r2SCAN meta-GGA gives MgZnGeS4 (I-4) an εs of 7.9.